OH-terminated amorphous HfO2 (6.7 OH nm⁻²), reaction MoCl5 → MoCl4* + Cl* at a full inhibitor layer of acetylacetone (enol) (bound by Hacac + OH* → C5H7O2* + H2O; 3.3 per nm²), 1.19 nm² cell by r²SCAN+rVV10 (remark: not checked against measurements; one patch of a glass that a learned potential made; the top may be a constrained point on the way into the layer; the top of the way in, as none of the reaction's own was located) => apparent barrier (transition state vs. separated reactants) 1.12 eV, transition-state energy difference between the inhibited and uninhibited surfaces (inhibited − uninhibited, each at its best site) 3.70 eV
(2×2)-O/Ru(0001) with 1/4 ML of O at hcp sites, bis(ethylcyclopentadienyl)ruthenium adsorbed on a full inhibitor layer of (dimethylamino)trimethylsilane (bound by SiMe3(NMe2) → SiC3H9* + C2H6N*; 1.1 per nm²), 1.76 nm² cell, gas at 10 Pa by transition-state theory on r²SCAN+rVV10 (remark: not checked against measurements; with estimated vibrations) => log10 of the equilibrium site occupancy (fraction of sites) by the intact molecule at 250 °C, neglecting reactions -5.6
OH-terminated amorphous SiO2 (4.1 OH nm⁻²), reaction O-[C3H9Si]* + CoCp(CO)2 → O-Co(CO)2* + [C3H9Si]C5H5 (CoCp(CO)2 = dicarbonyl(cyclopentadienyl)cobalt) at a full inhibitor layer of (dimethylamino)trimethylsilane (bound by SiMe3(NMe2) + H* → SiC3H9* + C2H7N; 2.8 per nm²), less one molecule per cell,, 1.45 nm² cell, gas at 10 Pa by transition-state theory on rev-vdW-DF2//r²SCAN+rVV10 (remark: not checked against measurements; from a constrained structure, not a true saddle; one patch of a glass that a learned potential made; the slab has a lower form; with estimated vibrations) => log k (base 10, k in s⁻¹) for the surface reaction from the adsorbed state at 250 °C -26.8
clean (100) surface of TiN, reaction RuO4 → RuO3* + O* at a full inhibitor layer of 2,2,6,6-tetramethyl-3,5-heptanedione (enol) (bound by Hthd → C11H19O2* + ½ H2; 1.7 per nm²), less one molecule per cell,, 1.78 nm² cell, gas at 10 Pa by transition-state theory on optB88-vdW//r²SCAN+rVV10 (remark: not checked against measurements; from a constrained structure, not a true saddle; its electronic state is in doubt; other bonds change too; with estimated vibrations) => log₁₀ of the net reaction rate per surface site (s⁻¹) at 150 °C, side reactions ignored 4.3, log₁₀ of the net reaction rate per surface site (s⁻¹) at 250 °C, side reactions ignored 4.3, log₁₀ of the net reaction rate per surface site (s⁻¹) at 350 °C, side reactions ignored 4.2
bare W(110), dimethylbis(methylcyclopentadienyl)hafnium adsorbed on a full inhibitor layer of acetic acid (bound by AcOH → C2H3O2* + ½ H2; 7.4 per nm²), less one molecule per cell,, 1.48 nm² cell by rev-vdW-DF2//r²SCAN+rVV10 (remark: not checked against measurements; its electronic state is in doubt) => molecular adsorption energy, E(surface + molecule) − E(surface) − E(molecule) -0.39 eV
clean (111) surface of copper, reaction [C4H9O3P]H* + HfI4 → [C4H9O3P]HfI3* + HI at a full inhibitor layer of butylphosphonic acid (bound by BuPO3H2 → PC4H10O3* + ½ H2; 5.4 per nm²), 1.48 nm² cell by r²SCAN+rVV10 (remark: not checked against measurements; from a constrained structure, not a true saddle) => apparent barrier (transition state vs. separated reactants) 3.43 eV, activation barrier relative to the adsorbed state 3.81 eV